First-principles data

Formula & Symmetry & Method & Electron-phonon resistivity at 300 K [μΩ·cm] \\
\hline
tetragonal ThRh$_{2}$B$_{2}$ & I4/mmm & r²SCAN & 14.0 \\
B2 IrAl & Pm-3m & r²SCAN & 3.3 \\
ThAu3 & P63/mmc & r²SCAN & 43.9 \\
tetragonal PdAg & P4/nmm & GGA-PBEsol & 3.9 \\
WC-type molybdenum phosphide & - & GGA-PBEsol & 10.2 \\
half-Heusler MgPtSn & - & r²SCAN & 7.1 \\
tetragonal CaHo$_{3}$Ni$_{4}$B$_{16}$ & I-4m2 & r²SCAN & 31.0 \\
rhombohedral TiTa$_{2}$C$_{2}$ & R-3m & r²SCAN & 13.8 \\
RaNbO3 & Pm-3m & r²SCAN & 11.9 \\
CaPdCd2 & Cmcm & GGA-PBEsol & 14.2 \\
inverse perovskite La$_{3}$InN & - & r²SCAN & 40.2 \\
tetragonal LuYMg$_{2}$Hg$_{4}$ & P4/mmm & r²SCAN & 10.7 \\
La2TeI2 & R-3m & GGA-PBEsol & 72.4 \\
hexagonal Zr$_{2}$S & P6$_{3}$/mmc & r²SCAN & 51.2 \\
rhombohedral HfTi$_{2}$InB$_{2}$ & R3m & GGA-PBEsol & 45.1 \\
hexagonal CsThAu$_{4}$ & P6/mmm & GGA-PBEsol & 19.2 \\
tetragonal RbCo$_{2}$P$_{2}$ & I4/mmm & GGA-PBEsol & 18.4 \\
hexagonal Hf$_{2}$BeSiTe & P-6m2 & r²SCAN & 19.7 \\
tetragonal YRu$_{2}$Si$_{2}$ & I4/mmm & r²SCAN & 15.4 \\
trigonal TiBe$_{2}$B$_{2}$ & P-3m1 & r²SCAN & 10.3 \\
orthorhombic LaNi$_{2}$Al$_{4}$Si & Immm & r²SCAN & 18.1 \\
antiperovskite Tb$_{3}$InN & - & GGA-PBEsol & 24.1 \\
Ca2Pd3Ge & R-3m & r²SCAN & 13.4 \\
orthorhombic LaCoNiAl$_{5}$ & Imm2 & r²SCAN & 16.8 \\